{"compound": "monoclinic HfO2", "space_group": "P21/c", "system": "N on O's site next to Sc on Hf's site, charge +1, spin 1/2, on the O site with 3 Hf at a mean 2.08 Å, about C1 symmetry, nucleus: Sc with 6 O at 2.05 to 2.26 Å and 1 N at 2.13 Å, part of the defect, 2.13 Å from the atom with the most spin", "method": "hybrid DFT (HSE06)", "remark": "transition-metal guests' couplings missed their lab check", "⁴⁵Sc HFC principal component Aii (smallest by absolute value) [MHz]": -2.88, "⁴⁵Sc A-tensor principal component of intermediate magnitude [MHz]": -6.52, "scandium-45 principal hyperfine parameter of greatest magnitude [MHz]": -8.14, "core-polarization contribution to the ⁴⁵Sc isotropic hyperfine coupling constant [MHz]": 1.07}